Simulation summary

Crystal & Space group & Functional & States at the Fermi level [per eV per atom] \\
\hline
Ag1 Ba2 N1 Ni1 & P4/mmm, No. 123 & r2SCAN & 0.43 \\
CaPdCuP2 & I-4m2 & r2SCAN & 0.20 \\
Cu1 Pd2 Sb1 & Fm$\bar{3}$m, No. 225 & r2SCAN & 0.52 \\
SrAu2ZnGe & Imm2 & r2SCAN & 0.35 \\